Computed values

cubic MgO$_2$ (space group No. 205), boron dopant on an oxygen site, substitution level 1/32
functional: SevenNet-l3i5 (machine-learned potential)
ΔE$_{sub}$: 2.1 eV

tetragonal Nb$_5$Ru (space group No. 123), (1 1 0) facet, 6.8 Å slab
functional: r2SCAN+D3(BJ)
average DOS within approximately ±0.2 eV of the Fermi level: 1.138 states/eV per atom

tetragonal Ta$_6$CrRu (space group No. 139), (1 0 0) facet, 11.2 Å slab
functional: r2SCAN
mean NN distance: 2.681 Å
extent of the slab's atomic coordinates along the surface normal: 8.931 Å
shortest interatomic contact: 2.582 Å

trigonal YSiTe$_3$ (space group No. 162), antimony dopant on a tellurium site, substitution level 1/18
functional: HSE06+D3(BJ)
remark: doubtful
computed widest DOS gap near the Fermi level E$_F$: 0.643 eV